Calculated properties

1. an isolated pair of neutral C and W atoms, lowest electronic state found, head-on collision, by centre-of-mass energy: scalar-relativistic LDA (remark: not checked against measurements) internuclear separation at closest approach for E = 300 eV 0.637 angstrom, internuclear separation at closest approach for E = 1000 eV 0.438 angstrom, internuclear separation at closest approach for E = 3000 eV 0.2914 angstrom
2. isolated neutral Ni–In diatomic system, energies in the center-of-mass system, collision at zero impact parameter, lowest state found: scalar-relativistic Hartree-Fock (remark: not checked against measurements) internuclear separation at closest approach for E = 3000 eV 0.4455 angstrom
3. isolated neutral Y–In diatomic system, energies in the center-of-mass system, collision at zero impact parameter, lowest state found: scalar-relativistic r²SCAN (remark: not checked against measurements) internuclear separation at closest approach for E = 1 eV 2.243 angstrom, internuclear separation at closest approach for E = 3 eV 2.081 angstrom, internuclear separation at closest approach for E = 10 eV 1.809 angstrom, internuclear separation at closest approach for E = 30 eV 1.519 angstrom, internuclear separation at closest approach for E = 100 eV 1.198 angstrom, internuclear separation at closest approach for E = 300 eV 0.934 angstrom
4. isolated neutral Li–Ag diatomic system, energies in the center-of-mass system, collision at zero impact parameter, lowest state found: scalar-relativistic PBE0 (remark: not checked against measurements) internuclear separation at closest approach for E = 1000 eV 0.3255 angstrom, internuclear separation at closest approach for E = 3000 eV 0.1928 angstrom
5. isolated neutral W–Re diatomic system, energies in the center-of-mass system, collision at zero impact parameter, lowest state found: scalar-relativistic LDA (remark: not checked against measurements; lacks spin-orbit coupling, which matters here) internuclear separation at closest approach for E = 1 eV 1.626 angstrom, internuclear separation at closest approach for E = 3 eV 1.593 angstrom, internuclear separation at closest approach for E = 10 eV 1.512 angstrom, internuclear separation at closest approach for E = 30 eV 1.381 angstrom, internuclear separation at closest approach for E = 100 eV 1.182 angstrom
6. isolated neutral P–Ca diatomic system, energies in the center-of-mass system, collision at zero impact parameter, lowest state found: scalar-relativistic LDA (remark: not checked against measurements) internuclear separation at closest approach for E = 1 eV 1.794 angstrom, internuclear separation at closest approach for E = 3 eV 1.680 angstrom, internuclear separation at closest approach for E = 10 eV 1.457 angstrom, internuclear separation at closest approach for E = 30 eV 1.206 angstrom, internuclear separation at closest approach for E = 100 eV 0.945 angstrom, internuclear separation at closest approach for E = 300 eV 0.681 angstrom
7. isolated neutral Sb–Re diatomic system, energies in the center-of-mass system, collision at zero impact parameter, lowest state found: scalar-relativistic r²SCAN (remark: not checked against measurements) internuclear separation at closest approach for E = 300 eV 0.998 angstrom, internuclear separation at closest approach for E = 1000 eV 0.748 angstrom, internuclear separation at closest approach for E = 3000 eV 0.551 angstrom
8. isolated neutral Zr–Zr atom pair, energies in the center-of-mass system, collision at zero impact parameter, lowest state found: scalar-relativistic Hartree-Fock (remark: not checked against measurements) internuclear separation at closest approach for E = 3 eV 1.926 angstrom, internuclear separation at closest approach for E = 10 eV 1.674 angstrom, internuclear separation at closest approach for E = 30 eV 1.436 angstrom, internuclear separation at closest approach for E = 100 eV 1.161 angstrom, internuclear separation at closest approach for E = 300 eV 0.912 angstrom, internuclear separation at closest approach for E = 1000 eV 0.653 angstrom
9. an isolated pair of neutral Be and Se atoms, lowest electronic state found, head-on collision, by centre-of-mass energy: scalar-relativistic Hartree-Fock (remark: not checked against measurements) internuclear separation at closest approach for E = 1000 eV 0.3192 angstrom, internuclear separation at closest approach for E = 3000 eV 0.1903 angstrom
10. an isolated pair of neutral Li and As atoms, lowest electronic state found, head-on collision, by centre-of-mass energy: scalar-relativistic MP2 (remark: not checked against measurements) internuclear separation at closest approach for E = 1000 eV 0.2749 angstrom, internuclear separation at closest approach for E = 3000 eV 0.1635 angstrom
11. isolated neutral O–Mo diatomic system, energies in the center-of-mass system, collision at zero impact parameter, lowest state found: scalar-relativistic LDA (remark: not checked against measurements) internuclear separation at closest approach for E = 1 eV 1.253 angstrom, internuclear separation at closest approach for E = 3 eV 1.222 angstrom, internuclear separation at closest approach for E = 10 eV 1.141 angstrom, internuclear separation at closest approach for E = 30 eV 1.009 angstrom, internuclear separation at closest approach for E = 100 eV 0.821 angstrom, internuclear separation at closest approach for E = 300 eV 0.640 angstrom
12. isolated neutral Rb–Y diatomic system, energies in the center-of-mass system, collision at zero impact parameter, lowest state found: scalar-relativistic MP2 (remark: not checked against measurements) internuclear separation at closest approach for E = 1 eV 2.788 angstrom, internuclear separation at closest approach for E = 3 eV 2.290 angstrom, internuclear separation at closest approach for E = 10 eV 1.872 angstrom, internuclear separation at closest approach for E = 30 eV 1.538 angstrom, internuclear separation at closest approach for E = 100 eV 1.194 angstrom, internuclear separation at closest approach for E = 300 eV 0.903 angstrom
13. an isolated pair of neutral Sc and Nb atoms, lowest electronic state found, head-on collision, by centre-of-mass energy: scalar-relativistic CCSD(T) (remark: not checked against measurements) internuclear separation at closest approach for E = 1000 eV 0.572 angstrom
14. isolated neutral Cs–Os diatomic system, energies in the center-of-mass system, collision at zero impact parameter, lowest state found: scalar-relativistic PBE0 (remark: not checked against measurements) internuclear separation at closest approach for E = 300 eV 1.021 angstrom, internuclear separation at closest approach for E = 1000 eV 0.765 angstrom, internuclear separation at closest approach for E = 3000 eV 0.564 angstrom
15. isolated neutral Al–Re diatomic system, energies in the center-of-mass system, collision at zero impact parameter, lowest state found: scalar-relativistic ωB97M-V (remark: not checked against measurements) internuclear separation at closest approach for E = 300 eV 0.786 angstrom, internuclear separation at closest approach for E = 1000 eV 0.555 angstrom, internuclear separation at closest approach for E = 3000 eV 0.3859 angstrom
16. isolated neutral Ge–As diatomic system, energies in the center-of-mass system, collision at zero impact parameter, lowest state found: scalar-relativistic ωB97M-V (remark: not checked against measurements) internuclear separation at closest approach for E = 1 eV 1.705 angstrom, internuclear separation at closest approach for E = 3 eV 1.635 angstrom, internuclear separation at closest approach for E = 10 eV 1.482 angstrom, internuclear separation at closest approach for E = 30 eV 1.277 angstrom, internuclear separation at closest approach for E = 100 eV 1.018 angstrom, internuclear separation at closest approach for E = 300 eV 0.803 angstrom
17. isolated neutral Sn–Sn atom pair, energies in the center-of-mass system, collision at zero impact parameter, lowest state found: scalar-relativistic ωB97M-V (remark: not checked against measurements) internuclear separation at closest approach for E = 1000 eV 0.729 angstrom, internuclear separation at closest approach for E = 3000 eV 0.527 angstrom
18. isolated neutral Mn–Kr diatomic system, energies in the center-of-mass system, collision at zero impact parameter, lowest state found: scalar-relativistic ωB97M-V (remark: not checked against measurements) internuclear separation at closest approach for E = 1000 eV 0.569 angstrom, internuclear separation at closest approach for E = 3000 eV 0.3933 angstrom
19. isolated neutral P–V diatomic system, energies in the center-of-mass system, collision at zero impact parameter, lowest state found: scalar-relativistic PBE0 (remark: not checked against measurements) internuclear separation at closest approach for E = 1000 eV 0.4502 angstrom, internuclear separation at closest approach for E = 3000 eV 0.2953 angstrom
20. isolated neutral Ne–Hg diatomic system, energies in the center-of-mass system, collision at zero impact parameter, lowest state found: scalar-relativistic CCSD(T) (remark: not checked against measurements) internuclear separation at closest approach for E = 1000 eV 0.534 angstrom, internuclear separation at closest approach for E = 3000 eV 0.3641 angstrom
21. an isolated pair of neutral Mg and Hg atoms, lowest electronic state found, head-on collision, by centre-of-mass energy: scalar-relativistic CCSD(T) (remark: not checked against measurements) internuclear separation at closest approach for E = 1 eV 2.345 angstrom, internuclear separation at closest approach for E = 3 eV 2.020 angstrom, internuclear separation at closest approach for E = 10 eV 1.662 angstrom, internuclear separation at closest approach for E = 30 eV 1.356 angstrom, internuclear separation at closest approach for E = 100 eV 1.057 angstrom, internuclear separation at closest approach for E = 300 eV 0.801 angstrom
22. isolated neutral Fe–Cs diatomic system, energies in the center-of-mass system, collision at zero impact parameter, lowest state found: scalar-relativistic LDA (remark: not checked against measurements) internuclear separation at closest approach for E = 1000 eV 0.622 angstrom, internuclear separation at closest approach for E = 3000 eV 0.4476 angstrom
23. isolated neutral Cr–Nb diatomic system, energies in the center-of-mass system, collision at zero impact parameter, lowest state found: scalar-relativistic ωB97M-V (remark: not checked against measurements) internuclear separation at closest approach for E = 1 eV 1.619 angstrom, internuclear separation at closest approach for E = 3 eV 1.512 angstrom, internuclear separation at closest approach for E = 10 eV 1.368 angstrom, internuclear separation at closest approach for E = 30 eV 1.204 angstrom, internuclear separation at closest approach for E = 100 eV 0.992 angstrom, internuclear separation at closest approach for E = 300 eV 0.796 angstrom
24. isolated neutral Zn–Ir diatomic system, energies in the center-of-mass system, collision at zero impact parameter, lowest state found: scalar-relativistic ωB97M-V (remark: not checked against measurements) internuclear separation at closest approach for E = 300 eV 0.881 angstrom, internuclear separation at closest approach for E = 1000 eV 0.661 angstrom, internuclear separation at closest approach for E = 3000 eV 0.4873 angstrom
25. an isolated pair of neutral Au and Pb atoms, lowest electronic state found, head-on collision, by centre-of-mass energy: scalar-relativistic Hartree-Fock (remark: not checked against measurements) internuclear separation at closest approach for E = 300 eV 1.070 angstrom, internuclear separation at closest approach for E = 1000 eV 0.809 angstrom, internuclear separation at closest approach for E = 3000 eV 0.605 angstrom
26. isolated neutral Mo–In diatomic system, energies in the center-of-mass system, collision at zero impact parameter, lowest state found: scalar-relativistic Hartree-Fock (remark: not checked against measurements) internuclear separation at closest approach for E = 1000 eV 0.701 angstrom, internuclear separation at closest approach for E = 3000 eV 0.4987 angstrom
27. isolated neutral Y–Ir diatomic system, energies in the center-of-mass system, collision at zero impact parameter, lowest state found: scalar-relativistic PBE0 (remark: not checked against measurements; lacks spin-orbit coupling, which matters here) internuclear separation at closest approach for E = 1 eV 1.691 angstrom, internuclear separation at closest approach for E = 3 eV 1.648 angstrom, internuclear separation at closest approach for E = 10 eV 1.543 angstrom, internuclear separation at closest approach for E = 30 eV 1.385 angstrom, internuclear separation at closest approach for E = 100 eV 1.164 angstrom
28. isolated neutral Ag–Hf diatomic system, energies in the center-of-mass system, collision at zero impact parameter, lowest state found: scalar-relativistic PBE0 (remark: not checked against measurements) internuclear separation at closest approach for E = 300 eV 0.952 angstrom, internuclear separation at closest approach for E = 1000 eV 0.722 angstrom, internuclear separation at closest approach for E = 3000 eV 0.532 angstrom
29. isolated neutral Li–Ni diatomic system, energies in the center-of-mass system, collision at zero impact parameter, lowest state found: scalar-relativistic CCSD(T) (remark: not checked against measurements) internuclear separation at closest approach for E = 1 eV 1.445 angstrom, internuclear separation at closest approach for E = 30 eV 0.822 angstrom, internuclear separation at closest approach for E = 100 eV 0.606 angstrom, internuclear separation at closest approach for E = 300 eV 0.4171 angstrom, internuclear separation at closest approach for E = 1000 eV 0.2611 angstrom, internuclear separation at closest approach for E = 3000 eV 0.1532 angstrom
30. isolated neutral K–Zn diatomic system, energies in the center-of-mass system, collision at zero impact parameter, lowest state found: scalar-relativistic CCSD(T) (remark: not checked against measurements) internuclear separation at closest approach for E = 1 eV 2.504 angstrom, internuclear separation at closest approach for E = 3 eV 2.087 angstrom, internuclear separation at closest approach for E = 10 eV 1.612 angstrom, internuclear separation at closest approach for E = 30 eV 1.275 angstrom, internuclear separation at closest approach for E = 100 eV 0.964 angstrom, internuclear separation at closest approach for E = 300 eV 0.718 angstrom
31. isolated neutral Al–V diatomic system, energies in the center-of-mass system, collision at zero impact parameter, lowest state found: scalar-relativistic CCSD(T) (remark: not checked against measurements) internuclear separation at closest approach for E = 1 eV 1.894 angstrom, internuclear separation at closest approach for E = 3 eV 1.732 angstrom, internuclear separation at closest approach for E = 10 eV 1.444 angstrom, internuclear separation at closest approach for E = 30 eV 1.178 angstrom, internuclear separation at closest approach for E = 100 eV 0.915 angstrom, internuclear separation at closest approach for E = 300 eV 0.653 angstrom
32. isolated neutral Li–Pb diatomic system, energies in the center-of-mass system, collision at zero impact parameter, lowest state found: scalar-relativistic Hartree-Fock (remark: not checked against measurements; lacks spin-orbit coupling, which matters here) internuclear separation at closest approach for E = 1 eV 1.902 angstrom, internuclear separation at closest approach for E = 3 eV 1.711 angstrom, internuclear separation at closest approach for E = 10 eV 1.404 angstrom, internuclear separation at closest approach for E = 30 eV 1.096 angstrom, internuclear separation at closest approach for E = 100 eV 0.806 angstrom